First-principles data

1. CaAu12In6 (space group R-3, no. 148): DFT (r2SCAN) EFG V_zz (Ca) 3.60 ×10²¹ V/m², η of the EFG at Ca 0.00, magnitude of the Ca quadrupole coupling constant 3.55 MHz, max. NQR freq. (Ca) 0.760 MHz, EFG V_zz (In) -13.0 ×10²¹ V/m², η of the EFG at In 0.93
2. C11H13FO4 (space group C2, no. 5): r2SCAN+rVV10 EFG V_zz (F) 27.2 ×10²¹ V/m², η of the EFG at F 0.17
3. RhPdZnAl (space group P4mm, no. 99): DFT (r2SCAN) EFG V_zz (Rh) 0.95 ×10²¹ V/m², η of the EFG at Rh 0.00, EFG V_zz (Pd) -2.51 ×10²¹ V/m², η of the EFG at Pd 0.00, magnitude of the Pd quadrupole coupling constant 40.0 MHz, max. NQR freq. (Pd) 12.0 MHz
4. AuSb2Se (space group Pmmm): DFT (r2SCAN) EFG V_zz (Se) -8.68 ×10²¹ V/m², η of the EFG at Se 0.65